DFT results

VN (space group P6̄m2, #187), lanthanum impurity atoms dissolved, chemical potentials bounded by the elemental phases or spontaneous vacancy formation, competing compounds not considered; RPBE on r2SCAN geometries (remark: the same calculation in r2SCAN missed its lab check; this route is in doubt); equilibrium activation energy for diffusion by the V vacancy mechanism, relative to its most stable site (V-rich limit): 5.20 eV; activation energy for V-vacancy-mediated diffusion at equilibrium under N-rich conditions, referenced to the most stable site: 3.25 eV